DFT results

DFT (r2SCAN) gives VGaO3 (space group P63/mmc) a total magnetic moment per atom of 0.40 μB per atom.